First-principles data

| Formula | System | Functional | Remark | Onset of the O K-edge absorption (where the cross-section reaches 0.25 Mb) [eV] | Centroid of the O K-edge absorption (over 528 to 548 eV) [eV] | Peak energy of the O K-edge absorption (1st of 3 peaks) [eV] | Peak energy of the O K-edge absorption (2nd of 3 peaks) [eV] | Peak energy of the O K-edge absorption (3rd of 3 peaks) [eV] |
|---|---|---|---|---|---|---|---|---|
| low-density non-crystalline InGaZnO4 (mass density 4.75 g/cm³) | O atom (of a hydroxyl; neighbours Ga at 1.87 Å (which has 4 O), In at 2.19 Å (6 O), In at 2.60 Å (5 O); H at 0.993 Å; 0.99 Å from the defect) at interstitial H (charge +1; as a hydroxyl; nearest metals Ga at 2.3 Å, Ga at 2.6 Å, In at 2.7 Å, Ga at 2.9 Å and Ga at 3.1 Å), spectral broadening 1 eV, measured ZnO peak used as the energy calibration standard | r2SCAN with a full core hole | such values missed their lab check; a learned potential made the glass; includes a lasting rearrangement of the glass | 533.76 | 539.72 | 537.2 | 539.9 | 544.3 |